DFT results

Within r2SCAN meta-GGA, the (001) surface of Mg4(CN2)N2 in Pnma (ending in Mg over N, from the bulk band edges) is found to have a valence band maximum below the vacuum level of 3.47 eV.